W$_{3}$MoS$_{4}$Te$_{4}$, isolated sheet by r2SCAN meta-GGA (remark: doubtful: the cell and its end members may not have kept one structure) → energy of mixing from WSTe and MoSTe as such sheets -2.269 meV/atom
MoWS2Te2, sheet by PET-MAD-S 1.6 (machine-learned potential) (remark: doubtful: the cell and its end members may not have kept one structure) → energy of mixing from WSTe and MoSTe as such sheets 3.447 meV/atom